First-principles data

SevenNet-l3i5 (machine-learned potential) run on ordered In0.6Al0.3Ga0.1P (space group No. 6) finished: enthalpy of formation = -0.35 eV atom⁻¹
PBEsol+DMFT run on Ti3FeS6 (space group P-31c), neutral Fe-on-Ti antisite (site 2 of 2), 40-atom cell finished: long-time d-shell moment in the paramagnet (maximum over sites) = 3.088 μ_B, maximum short-time (τ = 0) d-shell moment = 3.213 μ_B
r²SCAN run on Ga7PdY2 (space group No. 99) finished: density of states within about 0.4 eV of the Fermi energy = 0.269 states/eV per atom
GGA-PBEsol run on ordered CdS0.25Se0.25Te0.5 (space group No. 38) finished: calculated largest energy gap near the Fermi level = 0.391 eV, calculated E_LUMO − E_HOMO = 0.391 eV
PET-MAD-S 1.6 (machine-learned potential) run on stannite-type ZnCu2GeTe4, silicon-for-germanium substitution (Si_Ge), substitution level 1/4 finished: ΔE_sub = 0.02 eV
LDA run on Rb2ZrBr6 (space group Fm-3m) (remark: doubtful: it includes the strain energy of another functional's geometry) finished: enthalpy of formation = -1.89 eV atom⁻¹
MGGAC run on GaTi2C MAX phase (space group No. 194) finished: density of states within about 0.2 eV of the Fermi energy = 0.338 states/eV per atom
r²SCAN run on InAu2Y2 (space group No. 127), neutral yttrium-site vacancy (V_Y), relative to the pure elements, supercell of 30 atoms finished: defect formation energy = 3.19 eV
HSE run on Ta6W5Co (space group Immm) finished: enthalpy of formation = -0.05 eV atom⁻¹
N12 run on RuRbCl6 (space group No. 166) finished: largest atomic spin magnetic moment = 1.793 μ_B
r2SCAN+SOC run on ScYGe2 (space group No. 26) finished: density of states within about 0.2 eV of the Fermi energy = 0.437 states/eV per atom
AM05 run on MgAuZn2 (space group I-4m2), (100) surface, 6.1 Å film (remark: doubtful) finished: density of states within about 0.2 eV of the Fermi energy = 0.394 states/eV per atom
PBE0 run on Ti2Mg2CaO7 (space group No. 44), neutral titanium-site vacancy (V_Ti), 24 atoms per supercell (remark: doubtful) finished: calculated largest energy gap near the Fermi level = 2.133 eV
optB88-vdW run on PtV3Hf2 (space group No. 166), palladium-for-platinum substitution (Pd_Pt), substitution level 1/4 (remark: doubtful: it includes the strain energy of another functional's geometry) finished: ΔE_sub = 1.28 eV
HSE run on Sr3Cu2Fe2As4 (space group P-3m1), neutral Cu vacancy, 33-atom cell finished: largest atomic spin magnetic moment = 3.557 μ_B
r²SCAN run on Rb4Cl3Br (space group I4/mmm), Ba substituting for Rb (next to 2 Br and 4 Cl), 1 in 16 finished: ΔE_sub = 0.78 eV